Relaxed structures from a DFT study of Ti(OiPr)4 adsorbed on fluorinated bixbyite Y2O3(111), with 3.1 bridging F per nm²

They can include metastable forms and reference structures, such as a clean host or a free molecule. Learned potentials proposed many of the starting structures, and made any amorphous part.

A slab (C12F12H28O70TiY48), relaxed in r2SCAN+rVV10 with the first 43 atoms held:
171
Lattice="14.9658 0 0 -7.4829 12.9608 0 0 0 33" pbc="T T F"
F 4.047 0.017 5.001
F 12.923 3.493 5
F 5.474 9.456 5.006
F 0.049 6.609 5.212
F -1.782 9.61 5.212
F 1.732 9.696 5.212
O 3.622 6.319 5.573
O -3.82 6.661 5.574
O 0.197 12.935 5.573
O 10.936 0.109 5.799
O 9.258 3.16 5.781
O 2.113 3.43 5.799
O 5.593 3.358 5.781
O 7.597 6.435 5.781
O 9.4 9.412 5.8
Y -1.974 5.538 6.064
Y 3.67 8.479 6.064
Y -1.698 11.896 6.064
Y 3.773 2.04 6.223
Y 7.346 2.067 6.154
Y 11.31 2.242 6.223
Y 9.499 5.325 6.154
Y 5.602 5.561 6.154
Y 7.366 8.671 6.223
Y 0 8.637 6.348
Y 1.764 5.469 6.401
Y -3.626 8.694 6.401
Y 1.86 11.75 6.401
Y 0.272 2.369 6.498
Y -5.563 11.536 6.499
Y 5.291 12.004 6.497
O 1.866 0.789 6.745
O 13.347 1.215 6.743
O 7.237 10.947 6.746
O 5.519 0.789 7.097
O 11.52 4.381 7.097
O -0.263 4.499 7.071
O 5.409 7.783 7.095
O 3.713 10.479 7.072
O -3.451 10.934 7.072
O -1.658 7.551 7.281
O 1.77 7.746 7.28
O -0.112 10.617 7.281
O 7.574 2.326 8.292
O 5.691 5.236 8.301
O 9.168 5.408 8.293
O 11.036 1.953 8.45
O 3.652 2.427 8.46
O 7.753 8.594 8.465
O 2.047 5.146 8.616
O -4.029 8.622 8.615
O 2.01 12.146 8.62
O 0.251 2.142 8.714
O -5.757 11.664 8.729
O 5.489 12.095 8.728
Y 2.121 0.934 9.083
Y 13.093 1.369 9.085
Y 7.219 10.654 9.112
Y 5.634 1.333 9.184
Y 10.987 4.215 9.182
Y 5.818 7.422 9.201
Y 0 4.328 9.289
Y 7.478 4.322 9.335
Y -3.737 10.791 9.296
Y 3.728 10.788 9.333
Y 9.145 1.232 9.432
Y 9.338 7.31 9.44
Y 3.976 4.427 9.466
Y 1.893 7.273 9.513
Y -2.096 7.695 9.514
Y 0.248 10.95 9.501
O -0.225 6.489 9.89
O 1.959 9.5 9.87
O -1.735 9.93 9.886
O 4.03 0.008 9.992
O 12.932 3.489 9.976
O 5.47 9.465 10.056
O 7.212 0.069 10.161
O 11.322 6.214 10.165
O 3.95 6.676 10.197
O 7.397 6.336 10.347
O 5.785 3.219 10.371
O 9.269 3.413 10.365
O 13.195 0.904 11.298
O 1.665 1.104 11.31
O 7.583 10.977 11.362
O 9.567 0.872 11.505
O 0.263 4.106 11.489
O 9.472 7.847 11.528
O -4.027 10.648 11.527
O 3.438 4.243 11.575
O 3.719 11.086 11.608
O 1.679 7.4 11.817
O -1.837 7.837 11.839
O 0.235 10.681 11.844
Y -0.207 6.233 12.134
Y -1.926 10.05 12.105
Y 0.003 0.026 12.221
Y -1.76 3.166 12.177
Y 2.103 9.58 12.15
Y -3.86 12.896 12.199
Y 5.654 9.921 12.311
Y -3.738 6.602 12.394
Y 0.124 12.953 12.401
Y 1.936 3.052 12.531
Y 9.371 3.075 12.512
Y 5.466 3.287 12.518
Y 3.629 6.3 12.455
Y 7.65 6.549 12.485
Y 9.192 9.699 12.54
Y 11.287 0.178 12.553
O -2.072 5.208 12.812
O 5.745 5.441 12.837
O -1.922 12.183 12.806
O 7.371 2.203 12.889
O 9.413 5.28 12.883
O 4.005 8.53 12.967
O 7.298 8.639 13.019
O 3.793 1.956 13.077
O 11.361 2.331 13.05
F -0.054 2.027 13.397
F -5.7 11.996 13.39
F 5.768 12.05 13.357
F 1.751 5.139 13.519
F -3.999 8.654 13.611
F 1.974 12.384 13.703
H -0.454 8.184 13.935
O 2.01 9.214 14.509
H -0.297 10.639 14.478
O 3.822 6.718 14.816
H 0.616 7.013 14.783
O 5.252 9.814 14.776
C 0.013 7.92 14.895
Ti 3.801 8.597 14.903
H 7.127 10.575 14.862
H 4.002 4.706 15.024
C 0.886 9.07 15.377
C 0.116 10.374 15.457
H -0.797 7.716 15.598
C 6.349 10.246 15.569
C 3.939 5.591 15.682
H 7.19 8.278 15.695
H 6.075 5.786 15.801
H 0.77 11.192 15.759
H 5.531 12.225 15.82
H 1.822 5.31 15.921
H -0.71 10.292 16.167
H 1.264 8.812 16.371
C 6.929 9.094 16.37
C 5.982 11.442 16.429
C 2.701 5.452 16.547
C 5.226 5.679 16.478
O 3.609 8.761 16.717
H 7.83 9.413 16.9
H 6.879 11.848 16.902
H 5.368 4.777 17.077
H 5.195 6.541 17.147
H 6.208 8.731 17.104
H 2.8 4.591 17.213
H 2.57 6.348 17.153
H 3.029 11.243 17.224
H 5.282 11.161 17.214
H 1.669 10.352 17.921
C 3.558 9.297 18.015
C 2.731 10.578 18.035
H 4.588 9.545 18.313
H 1.994 7.996 18.745
H 3.632 7.372 19.009
C 3.019 8.274 19.003
H 2.867 11.101 18.984
H 3.015 8.693 20.012

A slab (C12F12H28O70TiY48), relaxed in r2SCAN+rVV10 with the first 43 atoms held:
171
Lattice="14.9658 0 0 -7.4829 12.9608 0 0 0 33" pbc="T T F"
F 4.047 0.017 5.001
F 12.923 3.493 5
F 5.474 9.456 5.006
F 0.049 6.609 5.212
F -1.782 9.61 5.212
F 1.732 9.696 5.212
O 3.622 6.319 5.573
O -3.82 6.661 5.574
O 0.197 12.935 5.573
O 10.936 0.109 5.799
O 9.258 3.16 5.781
O 2.113 3.43 5.799
O 5.593 3.358 5.781
O 7.597 6.435 5.781
O 9.4 9.412 5.8
Y -1.974 5.538 6.064
Y 3.67 8.479 6.064
Y -1.698 11.896 6.064
Y 3.773 2.04 6.223
Y 7.346 2.067 6.154
Y 11.31 2.242 6.223
Y 9.499 5.325 6.154
Y 5.602 5.561 6.154
Y 7.366 8.671 6.223
Y 0 8.637 6.348
Y 1.764 5.469 6.401
Y -3.626 8.694 6.401
Y 1.86 11.75 6.401
Y 0.272 2.369 6.498
Y -5.563 11.536 6.499
Y 5.291 12.004 6.497
O 1.866 0.789 6.745
O 13.347 1.215 6.743
O 7.237 10.947 6.746
O 5.519 0.789 7.097
O 11.52 4.381 7.097
O -0.263 4.499 7.071
O 5.409 7.783 7.095
O 3.713 10.479 7.072
O -3.451 10.934 7.072
O -1.658 7.551 7.281
O 1.77 7.746 7.28
O -0.112 10.617 7.281
O 7.598 2.319 8.315
O 5.718 5.236 8.305
O 9.17 5.416 8.32
O 11.024 1.943 8.472
O 3.65 2.43 8.453
O 7.777 8.57 8.477
O 2.039 5.157 8.608
O -4.047 8.603 8.631
O 1.992 12.156 8.623
O 0.252 2.138 8.71
O -5.749 11.673 8.709
O 5.497 12.097 8.706
Y 2.119 0.933 9.088
Y 13.097 1.358 9.079
Y 7.237 10.654 9.083
Y 5.635 1.346 9.184
Y 10.983 4.208 9.204
Y 5.851 7.4 9.191
Y 0.007 4.321 9.283
Y -3.736 10.792 9.281
Y 3.729 10.791 9.277
Y 7.494 4.325 9.387
Y 3.971 4.433 9.447
Y 9.142 1.226 9.492
Y 1.872 7.295 9.502
Y 9.343 7.288 9.537
Y -2.114 7.676 9.514
Y 0.222 10.927 9.511
O -0.226 6.481 9.881
O 1.969 9.521 9.88
O -1.76 9.897 9.885
O 4.034 0.025 9.985
O 12.942 3.47 9.97
O 5.483 9.456 9.969
O 7.196 0.048 10.175
O 11.314 6.201 10.207
O 3.93 6.694 10.157
O 5.768 3.236 10.361
O 9.282 3.417 10.449
O 7.398 6.33 10.434
O 13.203 0.845 11.3
O 1.648 1.093 11.323
O 7.621 10.985 11.309
O 0.283 4.103 11.485
O 3.416 4.262 11.539
O -4.082 10.685 11.464
O 3.784 11.125 11.474
O 9.526 0.817 11.611
O 9.488 7.783 11.686
O 1.631 7.473 11.826
O 0.18 10.629 11.832
O -1.813 7.801 11.858
Y -0.186 6.222 12.113
Y 2.175 9.666 12.126
Y -2.004 10.019 12.13
Y -1.747 3.138 12.163
Y 5.613 9.866 12.16
Y -3.877 12.906 12.184
Y -7.477 12.951 12.243
Y 3.62 6.425 12.367
Y 0.059 12.87 12.386
Y 11.34 0.11 12.521
Y 1.946 3.08 12.536
Y 5.427 3.325 12.502
Y -3.644 6.646 12.498
Y 9.189 9.737 12.535
Y 9.339 2.94 12.624
Y 7.569 6.62 12.654
O 7.28 2.138 12.811
O -2.033 5.168 12.788
O 4.019 8.56 12.809
O -1.968 12.14 12.83
O 5.642 5.507 12.858
O 11.401 2.252 13.022
O 7.269 8.733 13.025
O 3.79 1.97 13.059
O 9.38 5.236 13.153
F -0.058 2.018 13.395
F 5.753 11.89 13.396
F -5.7 11.987 13.406
F 1.837 5.221 13.531
F -3.755 8.969 13.491
F 2.087 11.82 13.509
O 11.037 6.362 14.822
H -2.076 7.194 14.796
H 9.089 0.645 14.89
H 5.396 7.414 14.869
O 9.324 3.394 14.995
O 7.85 6.253 15.006
Ti 9.488 5.292 15.099
H 5.545 4.894 15.3
H 7.578 1.467 15.354
H 11.319 1.751 15.486
H -1.912 4.847 15.541
C -2.786 6.807 15.55
C 8.583 1.203 15.686
H 6.543 8.478 15.672
C 5.969 7.558 15.788
H -3.578 8.773 15.895
C 9.374 2.445 16.061
C 6.886 6.382 16.06
C 6.123 5.075 16.209
C -2.123 5.641 16.26
C 10.821 2.12 16.386
H 6.81 4.24 16.364
H 8.514 0.531 16.545
C -3.164 7.948 16.473
H 5.27 7.678 16.619
H 11.35 3.015 16.715
H -1.187 5.957 16.724
H 8.893 2.904 16.932
O 9.539 5.294 16.939
H -2.786 5.257 17.037
H 7.438 6.578 16.981
H -2.288 8.303 17.022
H 5.437 5.123 17.058
H 10.885 1.367 17.175
H -3.909 7.606 17.19
C 9.199 5.25 18.305
H 8.773 7.385 18.334
H 8.157 4.898 18.377
H 9.993 3.26 18.703
C 9.283 6.635 18.94
H 11.133 4.582 18.992
C 10.087 4.279 19.073
H 10.324 6.938 19.058
H 8.822 6.619 19.93
H 9.813 4.286 20.13

A slab (C12F12H28O70TiY48), relaxed in r2SCAN+rVV10 with the first 43 atoms held:
171
Lattice="14.9658 0 0 -7.4829 12.9608 0 0 0 33" pbc="T T F"
F 4.047 0.017 5.001
F 12.923 3.493 5
F 5.474 9.456 5.006
F 0.049 6.609 5.212
F -1.782 9.61 5.212
F 1.732 9.696 5.212
O 3.622 6.319 5.573
O -3.82 6.661 5.574
O 0.197 12.935 5.573
O 10.936 0.109 5.799
O 9.258 3.16 5.781
O 2.113 3.43 5.799
O 5.593 3.358 5.781
O 7.597 6.435 5.781
O 9.4 9.412 5.8
Y -1.974 5.538 6.064
Y 3.67 8.479 6.064
Y -1.698 11.896 6.064
Y 3.773 2.04 6.223
Y 7.346 2.067 6.154
Y 11.31 2.242 6.223
Y 9.499 5.325 6.154
Y 5.602 5.561 6.154
Y 7.366 8.671 6.223
Y 0 8.637 6.348
Y 1.764 5.469 6.401
Y -3.626 8.694 6.401
Y 1.86 11.75 6.401
Y 0.272 2.369 6.498
Y -5.563 11.536 6.499
Y 5.291 12.004 6.497
O 1.866 0.789 6.745
O 13.347 1.215 6.743
O 7.237 10.947 6.746
O 5.519 0.789 7.097
O 11.52 4.381 7.097
O -0.263 4.499 7.071
O 5.409 7.783 7.095
O 3.713 10.479 7.072
O -3.451 10.934 7.072
O -1.658 7.551 7.281
O 1.77 7.746 7.28
O -0.112 10.617 7.281
O 7.593 2.301 8.315
O 5.698 5.22 8.308
O 9.164 5.391 8.303
O 11.024 1.936 8.478
O 3.657 2.434 8.468
O 7.763 8.579 8.455
O 2.048 5.154 8.62
O -4.039 8.609 8.609
O 1.994 12.155 8.631
O 0.249 2.148 8.709
O -5.755 11.668 8.711
O 5.503 12.099 8.71
Y 2.115 0.935 9.081
Y 13.095 1.361 9.084
Y 7.233 10.654 9.089
Y 5.643 1.333 9.203
Y 10.973 4.189 9.191
Y 5.83 7.403 9.184
Y 0.007 4.33 9.284
Y -3.744 10.788 9.283
Y 3.734 10.793 9.283
Y 7.487 4.303 9.371
Y 9.126 1.216 9.531
Y 3.977 4.425 9.475
Y 1.872 7.299 9.512
Y 9.333 7.298 9.452
Y -2.111 7.686 9.5
Y 0.225 10.951 9.521
O -0.228 6.492 9.878
O 1.972 9.527 9.89
O -1.755 9.909 9.878
O 4.019 0.009 9.968
O 12.942 3.483 9.977
O 5.489 9.45 9.986
O 7.202 0.058 10.215
O 11.311 6.202 10.165
O 3.925 6.697 10.17
O 5.815 3.208 10.429
O 9.268 3.384 10.414
O 7.397 6.335 10.365
O 13.196 0.868 11.31
O 1.622 1.098 11.303
O 7.608 10.98 11.326
O 0.277 4.143 11.499
O 9.46 7.856 11.547
O -4.07 10.652 11.485
O 3.812 11.145 11.468
O 3.441 4.277 11.58
O 9.489 0.85 11.676
O 1.625 7.474 11.844
O -1.842 7.805 11.822
O 0.188 10.628 11.858
Y -0.222 6.262 12.113
Y 2.197 9.676 12.132
Y -1.996 10.006 12.106
Y -1.733 3.166 12.169
Y 5.632 9.857 12.186
Y -3.892 12.896 12.158
Y 7.479 12.956 12.245
Y 3.634 6.451 12.392
Y -3.743 6.597 12.381
Y 11.33 0.134 12.532
Y 1.935 3.087 12.535
Y 7.641 6.586 12.509
Y 9.177 9.724 12.539
Y 0.1 12.793 12.527
Y 9.426 3.071 12.62
Y 5.373 3.384 12.595
O -2.08 5.197 12.822
O 5.684 5.574 12.833
O 4.014 8.582 12.825
O -1.986 12.129 12.77
O 9.415 5.303 12.877
O 3.751 1.947 13.024
O 11.42 2.3 13.028
O 7.332 2.18 13.139
O 7.291 8.685 13.062
F -0.051 2.031 13.397
F 5.752 11.899 13.405
F -5.7 11.993 13.397
F -3.892 8.741 13.539
F 2.173 11.769 13.494
F 1.886 5.202 13.573
H -0.478 10.549 14.556
H 4.107 4.379 14.8
O 7.384 0.254 14.897
O 9.047 2.925 14.94
O 5.786 3.242 14.914
H 10.896 3.752 15.034
Ti 7.335 2.156 15.11
H -2.459 12.046 15.209
H 1.102 10.848 15.301
C 0.027 10.86 15.477
H 3.519 2.107 15.565
C 4.715 3.886 15.584
H 9.295 5.479 15.59
C 10.09 3.501 15.738
H 5.857 5.673 15.924
C -0.441 12.245 15.893
C -1.939 12.273 16.142
H 11.025 1.616 16.155
C 3.814 2.88 16.276
H -0.221 10.139 16.259
C 9.589 4.781 16.376
H 5.228 0.3 16.482
C 5.235 4.981 16.494
C 10.622 2.466 16.709
H 2.921 3.377 16.661
H 0.095 12.519 16.805
O 7.243 2.115 16.947
H 4.405 5.538 16.934
H -2.222 11.539 16.9
H 8.729 4.581 17.011
H 10.373 5.243 16.98
H 4.33 2.408 17.113
H 11.425 2.889 17.317
H 5.83 4.548 17.297
H 9.828 2.108 17.364
C 6.902 2.159 18.314
H 5.826 2.376 18.384
H 6.539 0.032 18.572
H 7.443 4.245 18.609
H 8.207 0.541 18.9
C 7.156 0.821 18.997
H 8.721 3.1 19.026
C 7.644 3.269 19.047
H 6.919 0.9 20.06
H 7.32 3.296 20.09

A slab (C12F12H28O70TiY48), relaxed in r2SCAN+rVV10 with the first 43 atoms held:
171
Lattice="14.9658 0 0 -7.4829 12.9608 0 0 0 33" pbc="T T F"
F 4.047 0.017 5.001
F 12.923 3.493 5
F 5.474 9.456 5.006
F 0.049 6.609 5.212
F -1.782 9.61 5.212
F 1.732 9.696 5.212
O 3.622 6.319 5.573
O -3.82 6.661 5.574
O 0.197 12.935 5.573
O 10.936 0.109 5.799
O 9.258 3.16 5.781
O 2.113 3.43 5.799
O 5.593 3.358 5.781
O 7.597 6.435 5.781
O 9.4 9.412 5.8
Y -1.974 5.538 6.064
Y 3.67 8.479 6.064
Y -1.698 11.896 6.064
Y 3.773 2.04 6.223
Y 7.346 2.067 6.154
Y 11.31 2.242 6.223
Y 9.499 5.325 6.154
Y 5.602 5.561 6.154
Y 7.366 8.671 6.223
Y 0 8.637 6.348
Y 1.764 5.469 6.401
Y -3.626 8.694 6.401
Y 1.86 11.75 6.401
Y 0.272 2.369 6.498
Y -5.563 11.536 6.499
Y 5.291 12.004 6.497
O 1.866 0.789 6.745
O 13.347 1.215 6.743
O 7.237 10.947 6.746
O 5.519 0.789 7.097
O 11.52 4.381 7.097
O -0.263 4.499 7.071
O 5.409 7.783 7.095
O 3.713 10.479 7.072
O -3.451 10.934 7.072
O -1.658 7.551 7.281
O 1.77 7.746 7.28
O -0.112 10.617 7.281
O 7.599 2.304 8.304
O 5.711 5.229 8.293
O 9.169 5.399 8.301
O 11.04 1.943 8.472
O 3.651 2.422 8.451
O 7.762 8.578 8.456
O 2.036 5.153 8.614
O -4.048 8.613 8.612
O 2.004 12.145 8.63
O 0.252 2.147 8.719
O -5.752 11.673 8.714
O 5.501 12.104 8.722
Y 2.12 0.935 9.087
Y 13.099 1.363 9.096
Y 7.233 10.655 9.088
Y 5.641 1.33 9.182
Y 10.992 4.202 9.188
Y 5.828 7.405 9.182
Y 0.014 4.329 9.3
Y 7.488 4.309 9.343
Y -3.746 10.792 9.293
Y 3.73 10.793 9.319
Y 3.974 4.421 9.434
Y 9.15 1.21 9.495
Y 1.88 7.291 9.517
Y 9.326 7.299 9.456
Y -2.126 7.697 9.498
Y 0.243 10.931 9.523
O -0.244 6.501 9.876
O 1.983 9.503 9.91
O -1.756 9.915 9.867
O 4.028 0.011 9.986
O -2.015 3.489 9.994
O 5.489 9.455 9.982
O 7.205 0.06 10.168
O 11.304 6.205 10.175
O 3.935 6.674 10.155
O 5.789 3.223 10.358
O 9.281 3.393 10.384
O 7.383 6.323 10.376
O 13.206 0.89 11.339
O 1.66 1.106 11.322
O 7.626 10.974 11.314
O 0.289 4.169 11.541
O 3.448 4.236 11.52
O 9.443 7.841 11.55
O -4.05 10.652 11.51
O 3.802 11.122 11.539
O 9.553 0.846 11.617
O -1.878 7.831 11.829
O 0.179 10.633 11.815
O 1.639 7.41 11.854
Y -0.268 6.293 12.097
Y -1.95 10.036 12.099
Y -1.74 3.182 12.197
Y 2.176 9.613 12.198
Y 5.63 9.849 12.182
Y -3.886 12.898 12.182
Y -7.465 12.955 12.235
Y 3.664 6.382 12.38
Y -3.771 6.595 12.403
Y 0.051 12.925 12.417
Y 9.364 3.059 12.527
Y 5.449 3.324 12.503
Y 7.628 6.571 12.526
Y 9.176 9.71 12.545
Y 11.37 0.171 12.585
Y 1.977 3.093 12.553
O -2.089 5.219 12.831
O 4.048 8.515 12.784
O -1.974 12.161 12.815
O 7.339 2.218 12.873
O 9.382 5.277 12.91
O 5.705 5.481 12.892
O 11.381 2.353 13.05
O 3.815 1.956 13.078
O 7.291 8.675 13.077
F 1.999 11.801 13.314
F -0.046 2.026 13.41
F 5.837 11.874 13.391
F -5.699 11.991 13.408
F -3.978 8.672 13.598
F 2.113 5.115 13.665
H 1.111 7.41 14.262
H 6.053 0.755 14.795
O 1.769 9.941 14.859
O 0.348 12.745 14.894
H -0.284 8.299 14.959
O 3.485 12.742 14.98
H 12.679 0.874 15.104
H 3.476 7.953 15.061
C 0.678 7.826 15.177
Ti 1.882 11.778 15.316
C 6.735 0.411 15.581
H 7.679 2.331 15.647
C 11.971 0.401 15.8
C 1.65 8.839 15.764
H -1.83 11.534 15.781
H 0.51 7 15.87
H 5.654 11.561 15.932
H 10.86 2.227 16
C 3.024 8.244 16.012
C 7.245 1.615 16.347
C -1.485 12.349 16.421
H 3.687 8.987 16.461
C 11.351 1.495 16.645
C 5.225 12.307 16.601
H 2.964 7.378 16.674
H 1.231 9.209 16.708
H 6.427 2.106 16.879
H -2.359 12.805 16.89
H 8.008 1.324 17.072
O 1.809 11.64 17.092
H 12.119 2.01 17.226
H -0.844 11.94 17.204
H 6.031 12.761 17.18
H 10.618 1.072 17.335
H 4.539 11.813 17.29
H 2.946 9.653 18.428
H 0.641 10.643 18.417
C 1.528 11.291 18.438
H 7.827 0.1 18.855
C 2.687 10.515 19.041
H 3.566 11.154 19.139
H 9.547 0.253 19.254
C 1.21 12.534 19.252
H 2.412 10.161 20.035
H 0.996 12.25 20.284

The free adsorbate (C12H28O4Ti), relaxed in r2SCAN+rVV10:
45
C12H28O4Ti
Ti 0.216 0.345 -0.696
C -1.495 1.197 2.338
C 0.007 0.972 2.345
C 0.44 -0.031 3.4
O 0.436 0.519 1.079
H -1.772 1.898 1.55
H -2.013 0.251 2.156
H -1.831 1.594 3.298
H 0.511 1.93 2.537
H -0.054 -0.99 3.232
H 1.519 -0.187 3.359
H 0.177 0.324 4.399
C -3.691 1.643 -1.326
C -2.73 0.467 -1.337
C -2.82 -0.341 -2.621
O -1.411 0.962 -1.18
H -3.596 2.206 -0.397
H -3.467 2.311 -2.159
H -4.722 1.298 -1.421
H -2.961 -0.189 -0.484
H -2.095 -1.156 -2.609
H -3.82 -0.763 -2.742
H -2.605 0.299 -3.478
C -1.025 -2.876 0.237
C 0.288 -2.699 -0.509
C 1.492 -2.905 0.394
O 0.34 -1.413 -1.094
H -1.108 -3.883 0.651
H -1.082 -2.158 1.06
H -1.871 -2.707 -0.431
H 0.33 -3.423 -1.335
H 1.473 -2.176 1.207
H 2.417 -2.773 -0.168
H 1.487 -3.909 0.824
C 3.611 0.282 -1.069
C 2.868 1.563 -1.418
C 3.079 2.649 -0.375
O 1.485 1.307 -1.562
H 4.689 0.456 -1.03
H 3.407 -0.491 -1.809
H 3.288 -0.082 -0.089
H 3.222 1.926 -2.392
H 4.137 2.905 -0.289
H 2.522 3.547 -0.644
H 2.725 2.298 0.598
